When a neutral Au monovacancy ($\mathrm{V_{Au}}$) in Au$_2$Y$_3$ in P4/mbm (30-atom cell, Au-rich growth conditions) is calculated with MACE-MPA-0 (machine-learned potential), the formation energy is 2.39 eV.

We ran DFT (PBE) on a neutral Al vacancy (site 4 of 5) in TaMnAl10 in P312 (36-atom cell, from the pure elements) (remark: doubtful: it includes the strain energy of another functional's geometry) and found that its formation energy is 1.25 eV.